Computed values

crystal, symmetry, system, theory, remark, result
theta-Al₂O₃, -, "substitutional Hf on the Al site (Hf_Al), charge 0, spin 1/2, on the Al site with 6 O at a mean 1.93 Å, about Cs symmetry, nucleus: Al with 6 O at 1.84 to 2.00 Å, 4.39 Å from the atom with the most spin", HSE06 hybrid DFT, the isotropic part lacks core polarization, isotropic ²⁷Al HFCC 32.5 MHz; ²⁷Al dipolar hyperfine coupling b (A∥ = a_iso + 2b) 1.44 MHz
"F⁻-mediated aqueous cleavage, with NH₄⁺, of the Si-Si bond of SiH₂-Si on a cage edge, in a ten-atom silicon cluster model capped with H mimicking a (100) face", -, "microsolvated by 3 additional H2O, c(preassociated etchant) = 1 mol/L, associative path", ωB97M-V/SMD//B3LYP-D4, this method missed its lab check, product complex (PC) electronic energy relative to infinitely separated reactants -80.3 kJ/mol
Pd₂Al₃, P3̄m1, "freestanding 1.03-nm-thick (0001)-oriented thin film, 10 atomic layers, Al termination top and bottom, bulk-truncated d12(Al–Pd) = 1.02 Å", PBEsol + non-self-consistent spin-orbit coupling on rescaled r2SCAN geometries, -, "g(EF), electronic density of states per atom at the Fermi level 0.198 states/(eV atom)"
amorphous Si3N4 with 4.3 NH2 and 4.3 NH per nm², -, "etch step (*N)2(*NH)Si(OH) + H2O(g) → (*N)2Si(OH)2···*NH2 (H2O adding across the Si-N back bond (to *NH)), at the Si that starts bonded to O at 1.64, N at 1.71, N at 1.79 and N at 1.86 Å, 1.16 nm² cell", r2SCAN+rVV10, "one patch of a glass that a learned potential made; one site of one small amorphous model; other bonds change too; the surface is metastable, as it has a lower form", Si-O distance at the transition state (a bond that the reaction forms) 1.98 Å; N-H distance at the transition state (a bond that the reaction forms) 1.27 Å; scissile O–H bond length in the transition structure 1.24 Å; lower-bound value of the transition structure's imaginary frequency 1187 cm^-1
Ru, P63/mmc, S migration by the interstitial mechanism, PBEsol on rescaled r2SCAN geometries, "not checked against measurements; the small cell strains the interstitial, raising its energy; the small cell strains the saddle, raising its energy", Em in the (001) plane (w/o ZPE) 0.97 eV; energy barrier to diffusion parallel to the (001) plane with zero-point vibrational energy from r2SCAN 0.96 eV
stibnite Sb₂S₃, Pnma, "substitutional La on the Sb site (La_Sb), at the 4c position, 6 × S at ⟨d⟩ = 2.84 Å", r2SCAN+rVV10 with HSE06 band edges, a lower state may be missing; a charge may not be stable; a further charge may be stable, q_min (lowest stable charge state) -2 e
Al(CH₃)₂F* → Al(CH₃)₂* + F* on Pt(111), -, -, rev-vdW-DF2, "the barrier may be far too high, as the path may not begin at the reactant's lowest pose; a reactant or product has no intact minimum", "Al-F separation at the saddle point for the dissociating bond 3.02 Å; abs(ν_imag) at the TS, rigid slab 11 cm^-1; total net Bader charge of the adsorbed species in the TS geometry 0.82 e; zero-point energy correction to the forward activation energy -0.04 eV"
clean GaAs(001)-β2(2×4), -, "reaction Sb(CH3)3(g) → Sb(CH3)2* + CH3* (dissociative adsorption) at the two atoms of one dimer (bare As and bare As), one of the top dimers, in-plane cell area 2.55 nm²", transition-state theory on r2SCAN+rVV10, this method missed its lab check on barriers; a higher saddle may lie on the way; the adsorbed state is at another site, log10(k/s⁻¹) from the adsorbed state at 400 °C -10.3; log10(k/s⁻¹) from the adsorbed state at 550 °C -6.0; log10(k/s⁻¹) from the adsorbed state at 700 °C -3.1
InP, -, "substitutional Co on the In site (Co_In), most stable configuration of each charge state", DD-r2SCAN, -, "one third of the trace of the isotropic elastic dipole tensor, Tr(P)/3, in the -1 charge state with the Fermi energy at the valence-band edge (positive if the defect expands the lattice) -6.7 eV"
BN, F-43m, "Ni on B's site, charge 0, spin 3/2, about Td symmetry, nucleus: B with 4 N at 1.56 Å, 3.61 Å from the atom with the most spin, mean of 6 alike", HSE06 hybrid DFT, in a test radical the isotropic part was over 25% off the all-electron value, boron-11 hyperfine tensor eigenvalue closest to zero -0.57 MHz; principal ¹¹B hyperfine coupling constant with the second-largest absolute value -0.67 MHz; principal ¹¹B hyperfine coupling constant with the largest absolute value 0.82 MHz; core-polarization contribution to the ¹¹B isotropic hyperfine coupling constant 0.01 MHz
Ga₃AlP₄, P4̄3m, "substitutional Ce on the Al site (Ce_Al), alloy with ordered site occupancies, growth conditions best suited to forming the defect, μ_Ce − μ_Ce(elemental) = -3.47 eV, μ_Al − μ_Al(elemental) = -1.4 eV", r2SCAN with HSE06 band edges, not checked against measurements, formation energy in the +1 charge state with the Fermi level at the valence band maximum 2.61 eV; formation energy in the 0 charge state with the Fermi level at the valence band maximum 3.17 eV; defect formation energy with EF halfway between the VBM and CBM 3.17 eV
"Si0.5Ge0.5(100)-(2×1), with one H on each dimer atom", -, "etch step (*Ge)2(*SiH)Ge• + CF3I(g) → (*Ge)2(*SiH)GeI + CF3(g) (the dangling bond taking I from CF3I), 1.22 nm² cell", HSE06-D3(BJ)//r2SCAN+rVV10, "its k-points omit Γ, so the gap may be too wide; one random arrangement of the alloy", "calculated thin-slab bandgap (before the etch step, surface states included) 1.23 eV; vacuum-aligned HOMO level of the starting slab -5.16 eV; E_LUMO (slab, before reaction, vs. vacuum) -3.93 eV; calculated thin-slab band gap including surface states after the reaction step and removal of any gaseous product 2.06 eV; highest occupied eigenvalue of the reacted slab, referenced to the vacuum level, with no gas-phase products present -5.57 eV; E_LUMO − E_vac of the slab (after the step, any gaseous product desorbed) -3.51 eV"
amorphous In-Zn-O with In:Zn = 1:1, -, "O atom (bonded to 2 In and 2 Zn; 3.97 Å from the defect) at an O vacancy with one H 4.2 Å away (charge +1; as H on metal; the missing O was bonded to 3 In and 1 Zn; the metals nearest to the vacant site are In at 2.0 Å, In at 2.3 Å, In at 2.5 Å, Zn at 2.6 Å and Zn at 2.6 Å)", r2SCAN meta-GGA, such values missed their lab check; a learned potential made the glass, ¹⁷O QCC (C_Q) 2.75 MHz; EFG asymmetry parameter η 0.54
amorphous In-Zn oxide (In:Zn = 1:5), -, "Zn atom (bonded to 3 O; 2.57 Å from the defect) at interstitial H (charge -1; as a hydroxyl; nearest metals Zn at 2.5 Å, Zn at 2.5 Å, Zn at 2.5 Å, Zn at 2.6 Å and Zn at 3.1 Å)", r2SCAN meta-GGA, "not checked against measurements; a learned potential made the glass; it may ionize in a larger cell; metals trap two of the electrons, and in HSE06 such forms are almost never as stable as charge +1; without the cell's charged background, about 0.2 eV higher per unit of positive charge; with the core hole its sign may differ", initial-state Zn 1s core-level binding energy shift relative to the Zn average in the defect-free film 0.27 eV; initial-state ΔBE(Zn 1s) vs. the same atom without the defect -0.37 eV
wurtzite GaN, P63mc, "B on Ga's site next to Mn on Ga's site, charge +1, C1 symmetry, local vibrational mode: the highest of 10", RPBE at r2SCAN's lattice, may lie within the host's longitudinal optical band, harm. freq. 766 cm^-1
gaseous TeMe(CF3), -, name: methyl(trifluoromethyl)tellurium, G0W0@ωB97X-D3(BJ)//ωB97X-D3(BJ), not checked against measurements, "vertical ionization energy from occupied level 2 (counted from the HOMO, degenerate levels as one) 11.3 eV; vertical ionization energy from occupied level 3 (counted from the HOMO, degenerate levels as one) 12.2 eV; vertical ionization energy from occupied level 4 (counted from the HOMO, degenerate levels as one) 15.1 eV; vertical ionization energy from occupied level 5 (counted from the HOMO, degenerate levels as one) 15.2 eV; vertical ionization energy from occupied level 6 (counted from the HOMO, degenerate levels as one) 15.7 eV; vertical ionization energy from occupied level 7 (counted from the HOMO, degenerate levels as one) 16.8 eV"